{"formula": "SbAlPAs", "sg": "#156", "xc": "PBE", "mean atomic volume [Å³ per atom]": 28.5}